DFT results

r²SCAN gives AlAgCo₂ [P3m1] an electronic density of states near the Fermi level (within about 0.2 eV) of 0.436 states/eV per atom, a Fermi-surface average of v_F of 4.274 10⁵ m/s, an electron spin polarization in an energy window around E_F of -35.41 % and a maximum site-projected spin moment of 2.080 μB. GGA-PBEsol gives the (100) surface plane of AgLa₆Mg₅ [Cmmm] (8.2 Å thin film) an electronic density of states near the Fermi level (within about 0.2 eV) of 1.153 states/eV per atom. HISS gives the (001) surface of Au5Ag2In3 [C2/c] (5.2 Å film) (remark: doubtful) an electronic density of states near the Fermi level (within about 0.2 eV) of 0.281 states/eV per atom. r²SCAN gives CoIr₃ [R3̄m] an electronic density of states near the Fermi level (within about 0.2 eV) of 0.941 states/eV per atom, a Fermi-surface average of v_F of 5.161 10⁵ m/s, an electron spin polarization in an energy window around E_F of -20.31 % and a maximum site-projected spin moment of 1.936 μB. r²SCAN predicts that the (110) surface plane of CsCl-type AlY (7.6 Å thin film) has an electronic density of states near the Fermi level (within about 0.2 eV) of 0.950 states/eV per atom. r2SCAN+rVV10 predicts that the (0001) surface plane of Sn₄Ni₂Pt [R3̄m] (8.9 Å thin film) has an electronic density of states near the Fermi level (within about 0.2 eV) of 0.506 states/eV per atom. r2SCAN+rVV10 predicts that the (100) surface plane of NbTa₂Si₂ [P4/mbm] (13.4 Å thin film) has an electronic density of states near the Fermi level (within about 0.2 eV) of 0.548 states/eV per atom. HSE predicts that the (100) surface plane of PtRuTa₂ [I4/mmm] (4.0 Å thin film) has an electronic density of states near the Fermi level (within about 0.2 eV) of 0.782 states/eV per atom. GGA-PBEsol predicts that the (101) surface plane of La₂BaO₂ [I4/mmm] (4.1 Å thin film) has an electronic density of states near the Fermi level (within about 0.2 eV) of 0.898 states/eV per atom. r²SCAN gives the (101̄0) surface plane of PtPdSb₂ [P3̄m1] (7.1 Å thin film) an electronic density of states near the Fermi level (within about 0.2 eV) of 0.661 states/eV per atom. GGA-PBEsol gives the (101̄0) surface plane of Zn₃ZrY₂ [P3̄m1] (16.8 Å thin film) an electronic density of states near the Fermi level (within about 0.2 eV) of 1.028 states/eV per atom. BEEF-vdW predicts that the (001) surface of AuSn3Sb [P21/c] (5.9 Å film) (remark: doubtful) has an electronic density of states near the Fermi level (within about 0.2 eV) of 0.573 states/eV per atom.